- Al2Hg2SeTe3 (C2): r²SCAN computed band gap 0.00 eV
- WPtGe (Pnma): HSE computed band gap 0.00 eV